Simulation summary

With transition-state theory on optB88-vdW//r2SCAN+rVV10, we obtain for the reaction O-[C3H9Si]* + HfCp2Me2 → O-Hf(C5H5)2Me* + [C3H9Si]Me (HfCp2Me2 = bis(cyclopentadienyl)dimethylhafnium) at a full inhibitor layer of (dimethylamino)trimethylsilane (bound by SiMe3(NMe2) + H* → SiC3H9* + C2H7N; 2.8 per nm²) on amorphous SiO2 with 4.1 OH per nm² (1.45 nm² cell, gas at 10 Pa) (remark: not checked against measurements; a higher saddle may lie on the way; from a constrained structure, not a true saddle; one patch of a glass that a learned potential made; the slab has a lower form; with estimated vibrations) a log10 of the site-normalised net rate (s⁻¹) at 150 °C, parallel reactions not considered of -28.9, a log10 of the site-normalised net rate (s⁻¹) at 250 °C, parallel reactions not considered of -23.8 and a log10 of the site-normalised net rate (s⁻¹) at 350 °C, parallel reactions not considered of -20.2.